DFT results

At the rev-vdW-DF2 level, CH3NC(CH3)NCH2 adsorbed on Ru(10-15) precovered with 23.6 B per nm² (1.35 nm² cell) (remark: the surface itself rearranges; the search may have missed a lower arrangement of the layer) shows a shortest adsorbate-to-substrate C–B bond distance of 1.61 angstrom, a shortest adsorbate-to-substrate N–B bond distance of 1.51 angstrom, a maximum C-N bond length within the adsorbate of 1.48 angstrom and a d_C–C of the adsorbed species of 1.49 angstrom.